According to r²SCAN+SOC, Ba2SnBi2 in Immm has a calculated energy gap of 0.00 eV.
According to hybrid DFT (HSE06), AsTi$_2$ (001) in Pnma (16.3 Å film) has a calculated energy gap of 0.00 eV.